At the HSE06+D3 level, VNO<sub>5</sub> in P4/nmm, tetragonal shows a calculated band gap E<sub>g</sub> of 2.77 eV.

According to HISS, TiCoIrAl in Pmmm (on the lattice of TiCoNiAl) has a calculated band gap E<sub>g</sub> of 0.00 eV.

At the LDA level, Ti<sub>6</sub>N in P-31m, trigonal (+1.5% biaxial strain in (0001), no Poisson relaxation) shows a calculated band gap E<sub>g</sub> of 0.00 eV.

According to LDA, PdAgH<sub>3</sub> in P6<sub>3</sub>/mmc, hexagonal (cell parameters taken from KPdH<sub>3</sub>) has a calculated band gap E<sub>g</sub> of 0.00 eV.

At the evGW@r2SCAN level, Sb<sub>2</sub>SnSe<sub>5</sub> in P1, triclinic (-0.8% isotropic strain within the (001) plane) shows a calculated band gap E<sub>g</sub> of 2.57 eV.

At the evGW0@PBEsol level, AgCuBeGeS<sub>4</sub> in I-4, tetragonal shows a calculated band gap E<sub>g</sub> of 1.61 eV.

At the SCAN level, NbW<sub>2</sub>HfSi<sub>4</sub> in Pmm2, orthorhombic shows a calculated band gap E<sub>g</sub> of 0.00 eV.

According to HSE06, Cd2Zn2S3Te in R3m (-3% biaxial strain in the (0001) plane, other dimensions held) has a calculated band gap E<sub>g</sub> of 0.42 eV.

At the r2SCAN level, xenotime yttrium phosphate shows a calculated band gap E<sub>g</sub> of 6.59 eV. In experiments on it, the band gap is 8.1 eV.

According to LDA (VWN), ZrSi2-type hafnium disilicide (+1.5% biaxial strain in (010), no Poisson relaxation) has a calculated band gap E<sub>g</sub> of 0.00 eV. Experiment gives unstrained HfSi2 (Cmcm) a band gap of 0 eV (metallic, no gap).

At the HSE06 level, Pd<sub>3</sub>Rh<sub>2</sub> in I4/mmm, tetragonal shows a calculated band gap E<sub>g</sub> of 0.00 eV.

According to HSE06, Cd<sub>2</sub>SrSi<sub>2</sub> in I4/mmm, tetragonal has a calculated band gap E<sub>g</sub> of 0.00 eV.

According to HSE06, rocksalt gallium nitride (+1.5% isotropic strain within the (110) plane) has a calculated band gap E<sub>g</sub> of 1.63 eV. In experiments on unstrained GaN (wurtzite, P63mc), the band gap is 3.4 eV (at Γ).

At the LDA level, HgAu<sub>2</sub>Cl<sub>2</sub>Br<sub>2</sub> in C2, monoclinic shows a calculated band gap E<sub>g</sub> of 1.25 eV.

According to PBEsol+DMFT, Nb<sub>2</sub>VCN<sub>2</sub> in I4/mmm, tetragonal has a calculated band gap E<sub>g</sub> of 0.00 eV.

According to HSE12+SOC, CuInSb in F-43m, cubic (cell parameters taken from AgCuSb) has a calculated band gap E<sub>g</sub> of 0.00 eV.

At the rVV10 level, Ti2BC in Amm2 shows a calculated band gap E<sub>g</sub> of 0.00 eV.

At the r2SCAN level, SnSiO4 in I-4 shows a calculated band gap E<sub>g</sub> of 3.95 eV.

At the HISS level, yttrium sulfide (Y<sub>2</sub>S<sub>3</sub>) in Fddd, orthorhombic shows a calculated band gap E<sub>g</sub> of 3.10 eV. Experimentally, Y2S3 (monoclinic, P21/m) has a band gap of 2.58 eV.

At the PBEsol level, In<sub>4</sub>Ni in Pm-3m, cubic shows a calculated band gap E<sub>g</sub> of 0.00 eV.

At the HSE06 level, Nb<sub>4</sub>SiGeC<sub>2</sub> in P-6m2, hexagonal shows a calculated band gap E<sub>g</sub> of 0.00 eV.

According to PBEsol, FrRbSe3S in Cm has a calculated band gap E<sub>g</sub> of 0.00 eV.

At the HSE06+D3(BJ) level, C2ClNO in P-1 (at 3 GPa) shows a calculated band gap E<sub>g</sub> of 4.59 eV.

At the HSE06 level, SnMnSr<sub>2</sub>O<sub>6</sub> in I4/m, tetragonal (cell parameters taken from Sr<sub>2</sub>TiSnO<sub>6</sub>) shows a calculated band gap E<sub>g</sub> of 1.71 eV.